Simulation summary

Q: What does Boltzmann transport at a constant relaxation time (r²SCAN's bands fitted to HSE06's, with spin-orbit coupling) give for BiSb3Te6 (space group R3m) (temperature: 300, bands: hse06, doping: 19)?
A: The n-type Seebeck coefficient S (10¹⁹ cm⁻³, 300 K, CRTA) is -143 μV K⁻¹, the transport effective mass at an electron density of 10¹⁹ cm⁻³ and 300 K is 0.24 m_e, the Nv*K* for 10¹⁹ electrons/cm³ at T = 300 K is 1.2, the (S²σ)_max for electron doping (CRTA, τ = 10 fs, T = 300 K) is 2.4 μW/(cm K²), the n-type PF_max (best axis, 300 K, τ = 10 fs) is 3.5 μW/(cm K²) and the n-type power factor anisotropy at 300 K (best-axis peak over worst-axis value at the same doping) is 17.7.